Calculated properties

| Formula | Case | Functional | Result |
|---|---|---|---|
| an isolated pair of neutral Rb and Sn atoms | lowest electronic state found, spin-unrestricted | scalar-relativistic r²SCAN | ⟨S²⟩ at 0.7 Å 3.76; ⟨S²⟩ at 0.8 Å 0.77; ⟨S²⟩ at 0.9 Å 0.76; ⟨S²⟩ at 1 Å 0.76; ⟨S²⟩ at 1.1 Å 0.76; ⟨S²⟩ at 1.2 Å 0.76 |
| two-atom system of uncharged C and Se in free space | lowest electronic state found, spin-unrestricted | scalar-relativistic r²SCAN | ⟨S²⟩ at 0.9 Å 0.00; ⟨S²⟩ at 1 Å 0.00; ⟨S²⟩ at 1.1 Å 0.00; ⟨S²⟩ at 1.2 Å 0.00; ⟨S²⟩ at 1.3 Å 0.00; ⟨S²⟩ at 1.4 Å 0.00 |